First-principles data

Crystal, Space group, Case, lab value, Theory, Remark, Result
Mo2V2S5Te3, Cm, "Se at the Te position (Se_Te) (site 3 of 3), sublattice concentration 1/6", -, vdW-DF2, doubtful: it includes the strain energy of another functional's geometry, substitutional energy -0.98 eV
GaSH, P1, "Al at the Ga position (AlGa) (site 2 of 2), sublattice concentration 1/8", -, rVV10, -, computed widest DOS gap near the Fermi level E_F 2.034 eV; computed electronic gap between occupied and empty levels 2.034 eV
BaAuBiSe3, P21/m, "(001) surface plane, 9.1 Å slab", -, vdW-DF-cx, -, electron affinity 3.82 eV
Zn3GaAlN4, Cc, "neutral Zn-on-Ga antisite defect (ZnGa), supercell size: 36 atoms", -, DFT-r2SCAN, -, mean outward relaxation of the nearest neighbours around the defect 0.075 Å; displacement d_max of the most displaced host atom 0.123 Å
RaCa2As2, P-3m1, "(11-20) surface plane, 4.9 Å slab", -, DFT-HSE06, -, valence band maximum below the vacuum level 3.75 eV
Pb2SnS3, Immm, "(100) surface plane, 4.1 Å slab", -, TPSS, -, valence band maximum below the vacuum level 4.77 eV
KLiCu2Cl4, I222, "(010) surface plane, 11.0 Å slab", -, DFT-r2SCAN, -, computed electronic band gap 2.87 eV
Sc3Te2Se2, P-1, -, -, DFT-PBEsol, -, density of states within about 0.4 eV of the Fermi energy 0.340 states/eV per atom
V5W4Ru, P4/mmm, "(110) surface, 8.6 Å film", -, DFT-r2SCAN, -, density of states within about 0.2 eV of the Fermi energy 0.809 states/eV per atom
CoPt2Ge4, C2/m, "(110) surface plane, 9.5 Å slab", -, rev-vdW-DF2, -, density of states within about 0.2 eV of the Fermi energy 0.426 states/eV per atom
Sr2GeO4 (strontium orthogermanate), I4/mmm, -, -, DFT-HSE06, -, computed widest DOS gap near the Fermi level E_F 4.612 eV; computed electronic gap between occupied and empty levels 4.612 eV
β-zinc molybdate, -, "Ga at the Zn position (GaZn), sublattice concentration 1/4", "undoped ZnMoO4 (wolframite, P2/c): band gap = 3.22 eV", DFT-HSE06, -, computed widest DOS gap near the Fermi level E_F 3.273 eV; computed electronic gap between occupied and empty levels 0.000 eV
Y8Ge3PS4, R-3m, -, -, DFT-r2SCAN, -, a-axis length 8.082 Å; c lattice constant 19.74 Å
Si5GeC2Sn2, Cm, -, -, MACE-MPA-0 (machine-learned potential), -, modulus of rigidity (Hill average) 37.77 GPa; VRH-averaged elastic modulus E 98.80 GPa; max. Γ phonon freq. (computed cell) 628.2 1/cm; mixing energy relative to Si5Ge3Sn2 and Si5C3Sn2 in the Cm structure 36.27 meV/atom; Poisson's ratio (Voigt–Reuss–Hill average) 0.308; Vickers hardness H_V from an empirical formula 5.703 GPa
Co6PtNi2Al3, P-1, "Pd substituting for Ni, 1 in 4", -, DFT-PBEsol, -, "a-axis length 4.429 Å; cell parameter along the b axis 5.069 Å; c lattice constant 6.715 Å; ⟨d_NN⟩ (dopant site, 12-fold coordination) 2.577 Å; relative change in volume per atom 1.783 %"
HfNb5C4, P-1, "neutral Hf-on-Nb antisite defect (HfNb) (site 1 of 3), 30-atom supercell, elemental reference states", -, DFT-HSE06, doubtful: it includes the strain energy of another functional's geometry, energy of formation -0.18 eV
AcScO3, Imma, "neutral vacant O site (VO) (4-fold site), 30-atom supercell, elemental reference states", -, TM, doubtful: it includes the strain energy of another functional's geometry, energy of formation 6.53 eV
Na2ZnO2, P21/c, "neutral O interstitial (O_i), 40-atom supercell, elemental reference states", -, SevenNet-l3i5 (machine-learned potential), -, energy of formation 0.40 eV
HfZr2TiN4, C2/m, "neutral Hf vacancy, 32-atom cell", -, DFT-r2SCAN, -, mean outward relaxation of the nearest neighbours around the defect 0.109 Å; displacement d_max of the most displaced host atom 0.174 Å
A15 triniobium aluminide, Pm-3n, -, -, LAK, -, average volume per atom 18.1 A^3/atom
WMo2Ge6, Immm, -, -, optB88-vdW, doubtful: it includes the strain energy of another functional's geometry, heat of formation 0.11 eV per atom
Ga3Al3P2As4, Pmm2, "Ge at the Ga position (GeGa) (next to 3 As and 1 P), sublattice concentration 1/6", -, DFT-HSE06, doubtful: it includes the strain energy of another functional's geometry, substitutional energy 1.88 eV
Fe2PtNi, I4/mmm, "(100) surface plane, 3.6 Å slab", -, PBEsol+SOC, doubtful: it includes the strain energy of another functional's geometry, specific surface energy 2.57 J/m²
WRh3, Pmmn, "(100) surface plane, 6.5 Å slab", -, DFT-HSE06, doubtful: it includes the strain energy of another functional's geometry, specific surface energy 2.77 J/m²
Mo2STe3, P3m1, -, -, DFT-HSE06, -, computed electronic gap between occupied and empty levels 0.044 eV
ScPt5Zn4, P4/mmm, "(110) surface, 4.1 Å film", -, vdW-DF-C09, -, work function φ 4.46 eV
Y5Sc3, P4mm, -, -, AM05, -, density of states within about 0.4 eV of the Fermi energy 1.784 states/eV per atom
Po3Bi2, R-3m, "sheet, 2-layer", -, rev-vdW-DF2, -, valence band maximum below the vacuum level 4.93 eV
Sc2S3 (scandium(III) sulfide), Fddd, "Si at the S position (SiS) (site 2 of 2), sublattice concentration 1/24", -, DFT-r2SCAN, -, total spin moment m_s of the cell 2 μB; max. atomic spin moment m_s 0.773 μB
CaScBi2, R-3m, "(10-10) surface plane, 12.2 Å slab", -, DFT-PBEsol, doubtful, density of states within about 0.2 eV of the Fermi energy 0.426 states/eV per atom
Sr2AlO4, I4/mmm, -, -, DFT-PBEsol, without LO-TO splitting, highest-frequency Γ mode without LO–TO splitting 646 1/cm
La3Pd4Ge4, C2/m, "Si at the Ge position (SiGe) (5-fold site), sublattice concentration 1/12", -, rev-vdW-DF2, doubtful: it includes the strain energy of another functional's geometry, substitutional energy -0.22 eV